Computed values

crystal	space group	system	functional	result
AsGa₂InN₂	P3m1, No. 156	-	PET-OMat-S (machine-learned potential)	minimum optical phonon frequency ω_min at the Γ point (imaginary modes negative) 56.85 cm^-1
Br₂CdFTl	P2₁/m, No. 11	(001) in-plane biaxial strain of +1%, no out-of-plane cell relaxation	rVV10	minimum optical phonon frequency ω_min at the Γ point (imaginary modes negative) 33.63 cm^-1
BaRhAsO6	P312	-	HSE06	minimum optical phonon frequency ω_min at the Γ point (imaginary modes negative) 88.77 cm^-1
As₂EuMg₂	P3̄m1, No. 164	biaxial ε_∥ = -1%, (0001) plane	HSE06	minimum optical phonon frequency ω_min at the Γ point (imaginary modes negative) 95.79 cm^-1
Zr5Al	Cmmm	-	PET-OMat-S (machine-learned potential)	minimum optical phonon frequency ω_min at the Γ point (imaginary modes negative) 100.3 cm^-1
In₂O₄Sr	Pnma, No. 62	biaxial ε_∥ = -0.8%, (001) plane	PBEsol	minimum optical phonon frequency ω_min at the Γ point (imaginary modes negative) 70.79 cm^-1; average ε_∞ 4.657; direction-averaged n(0) 2.158
Na2TeBr4I2	I4/m	-	MACE-MPA-0 (machine-learned potential)	minimum optical phonon frequency ω_min at the Γ point (imaginary modes negative) -34.70 cm^-1
Cd₂CuGaTe₄	I4̄, No. 82	-	r²SCAN	minimum optical phonon frequency ω_min at the Γ point (imaginary modes negative) 42.04 cm^-1
Al₄GaN₂P₃	I4̄m2, No. 119	biaxial ε_∥ = +0.8%, (001) plane	PBEsol	minimum optical phonon frequency ω_min at the Γ point (imaginary modes negative) 88.63 cm^-1
B₃GaN₄	Pm, No. 6	-	HSE06	minimum optical phonon frequency ω_min at the Γ point (imaginary modes negative) 207.4 cm^-1
Lu2C3N6	R32	+0.75% biaxial strain in the (10-10) plane	r²SCAN	minimum optical phonon frequency ω_min at the Γ point (imaginary modes negative) 76.22 cm^-1; average ε_∞ 3.660; direction-averaged n(0) 1.913
AuTa	P4/nmm, No. 129	uniaxially strained by -2.4% along [100]	r²SCAN	minimum optical phonon frequency ω_min at the Γ point (imaginary modes negative) 44.75 cm^-1